We ran GW (G0W0 from PBE) on ScAlN2 [P4/mmm] (+1.5% shear strain between [100] and [001]) and found that its calculated bandgap energy is 1.77 eV.
When VTaO$_{5}$ [I4mm] (in the TaNbO$_{5}$ lattice) is calculated with optB88-vdW (remark: doubtful: the gap is so narrow that the bands may be crossed or inverted), the calculated bandgap energy is 0.07 eV.